Computed values

A two-dimensional crystal of Mo3Nb2VS12 was studied in PBEsol, where its density of states within about 0.2 eV of the Fermi level equals 0.485 states/eV per atom.

zinc blende SiGe (+1.2% biaxial strain in the (110) plane) was studied in PBE, where its lowest optical phonon at the zone centre (negative if imaginary) equals 389.9 cm⁻¹.